DFT results

According to r2SCAN, HfNi6Al (space group P4/mmm, no. 123) has a real part ε_1 of the complex permittivity for 633 nm light of -7.2 and an absorptive part ε_2 of the complex permittivity for 633 nm light of 37.